First-principles data

Crystal  Space group  System  Functional  Frequency of the lowest Γ-point optical mode (negative values denote imaginary frequencies) [cm^-1]
Ni$_{5}$Sc  F$\bar{4}$3m  +1.6% biaxial strain in the (111) plane  GGA-PBEsol  94.19